DFT (PBE) gives HfSnO4 (space group P2/c) an a of 5.682 Å, a unit-cell edge length b of 5.680 Å, a c lattice constant of 6.024 Å, a crystallographic density D_x of 7.025 g/cc, a ⟨d_NN⟩ of 2.066 Å and an angle between the a and c axes of the conventional cell of 118.6 °.

PBE+D3(BJ) predicts that NbMoS4 (space group P-6m2) has an a of 3.224 Å, a c lattice constant of 11.95 Å, a crystallographic density D_x of 4.895 g/cc, a ⟨d_NN⟩ of 2.431 Å, a shortest Nb–X distance (X in the first shell) of 2.449 Å and a longest Nb bond length in the first coordination shell of 2.449 Å.

DFT-LDA predicts that SrTaNb2O6 (space group Amm2) (+0.8% uniaxial strain along [001]) has an a of 2.894 Å, a unit-cell edge length b of 11.61 Å, a c lattice constant of 7.352 Å, a crystallographic density D_x of 7.402 g/cc, a ⟨d_NN⟩ of 2.029 Å and a shortest Nb–X distance (X in the first shell) of 1.914 Å.

DFT (PBE) predicts that Na8InHg3Pb4 (space group P-6m2) has an a of 5.254 Å, a c lattice constant of 20.39 Å, a crystallographic density D_x of 5.891 g/cc and a ⟨d_NN⟩ of 3.207 Å.

DFT (PBEsol) gives InBN2 (space group R3m) an a of 3.044 Å, a c lattice constant of 15.50 Å, a crystallographic density D_x of 6.154 g/cc and a ⟨d_NN⟩ of 1.699 Å.

DFT (PBE) predicts that InGaZnO4 (space group R3m) has an a of 3.356 Å, a c lattice constant of 26.11 Å, a crystallographic density D_x of 6.140 g/cc, a ⟨d_NN⟩ of 2.009 Å, a shortest Zn–X distance (X in the first shell) of 1.997 Å and a longest Zn bond length in the first coordination shell of 2.021 Å. Experiment gives InGaZnO4 (amorphous) a density of 5.9 g/cm³ (film, X-ray reflectivity).

r2SCAN meta-GGA predicts that Au2Cu2InSn (space group I4mm) has an a of 4.025 Å, a c lattice constant of 13.26 Å, a crystallographic density D_x of 11.66 g/cc and a ⟨d_NN⟩ of 2.692 Å.

DFT-LDA gives diamond-cubic tin (at 3 GPa) an a of 6.354 Å, a crystallographic density D_x of 6.147 g/cc, a ⟨d_NN⟩ of 2.751 Å, a shortest Sn–X distance (X in the first shell) of 2.751 Å, a longest Sn bond length in the first coordination shell of 2.751 Å and a relative change in volume ΔV/V_0 of -5.582 %. In the lab, Sn (diamond, Fd-3m) at ambient pressure shows a density of 5.765 g/cm³ (293 K). In the lab, Sn (α, Fd-3m) at ambient pressure shows a = 6.48 Å.